compound & theory & remark & result \\
\hline
one C atom on free-standing pristine graphene & r2SCAN+rVV10 & r2SCAN+rVV10 missed the one such barrier measured; bonds of the sheet break open; changing places with one of the sheet's atoms may be far easier; changing places with one of the sheet's atoms is probably far easier & TS energy for crossing the sheet (free-atom reference) 1.76 eV \\
one scandium atom on an unsupported 1T-ZrS$_{2}$ monolayer with two sulfur vacancies, one on each side, at the closest possible distance & rev-vdW-DF2 on r2SCAN+rVV10 geometries & the same calculation in r2SCAN+rVV10 missed its lab check; may not be converged; includes a lasting relaxation of the sheet; the empty opening is metastable; the highest hop lies on one face, not in the crossing & E$_{TS}$ − E$_{free}$ atom for penetration through the sheet -3.73 eV; ΔE$_{TS}$ for passing through the sheet (ref. adatom on pristine sheet) 1.19 eV \\